First-principles data

rev-vdW-DF2 run on Ge3TeCl4 (space group C2) finished: formation energy = -0.62 eV per atom
r2SCAN run on SrAlBO4 (space group No. 82) finished: volume = 12.6 Å³ per atom
r2SCAN+rVV10 run on VW3S6Cl2 (space group No. 156) finished: density = 6.46 g/cm³, energy above competing phases = 37 meV/atom, cohesive energy = 5.36 eV/atom
r2SCAN+U run on Ba2Fe2O5 (space group No. 123) finished: density = 6.00 g/cm³
r2SCAN+U run on KFeO3 (space group No. 194) finished: density = 3.41 g/cm³, energy above competing phases = 133 meV/atom
r2SCAN run on Sr2IrNbO6 (space group No. 14) finished: density = 7.33 g/cm³, energy above competing phases = 4 meV/atom, cohesive energy = 6.04 eV/atom
r2SCAN run on Rb2Ba(O2)2 (space group No. 122) finished: electronic permittivity by r2SCAN = 2.66
HSE06 run on Rb2HfI6 (space group No. 164) finished: calculated band gap = 2.94 eV
r2SCAN run on Zr2Ti3Si4 (space group P41212) finished: magnetic moment = 0.00 μB per atom
r2SCAN+rVV10 run on Ag2PdBr6 (space group No. 162) finished: formation energy = -0.35 eV per atom
PBE run on RbAuS (space group No. 63) finished: magnetic moment = 0.00 μB per atom
PBE run on Na4MnAsCl3 (space group P4/nmm) finished: density = 2.70 g/cm³, energy above competing phases = 10 meV/atom, cohesive energy = 3.08 eV/atom
r2SCAN run on Sb2S3 (space group No. 220) finished: formation energy = -0.23 eV per atom; vs experiment: Sb2S3 (amorphous, orange): formation enthalpy = -147.3 kJ/mol (298 K)
r2SCAN run on NaTiS2 (space group No. 166) finished: density = 3.11 g/cm³, energy above competing phases = 40 meV/atom, cohesive energy = 4.47 eV/atom
r2SCAN run on YbMnB4 (space group No. 123) finished: largest atomic moment = 2.62 μB, magnetisation = 0.00 T, size of the spin polarisation at Fermi level = 0.0 %, lead of parallel spins over the best other order = -110 meV per magnetic atom
r2SCAN+rVV10 run on KGe3NbO9 (space group P-6c2) finished: calculated least direct gap = 4.10 eV